{"compound": "ordered Cs0.5K0.5ScTe2", "space_group": "#12", "method": "BLYP", "remark": "doubtful: it includes the strain energy of another functional's geometry", "alloy formation enthalpy from the P63/mmc parent compounds CsScTe2 and KScTe2 [meV atom⁻¹]": 9.309}